## Be replacing Ge or Si at the interface between Si0.75Ge0.25 and the Si(110) substrate, areal density 1.19 × 10¹⁴ cm⁻²
hybrid DFT (HSE06) results
remark: the alloy is an ordered stand-in
E_seg (from bulk Si): -0.31 eV
E_seg (relative to bulk Si0.75Ge0.25): 0.04 eV
site energy inside Si0.75Ge0.25 with respect to that inside Si: -0.35 eV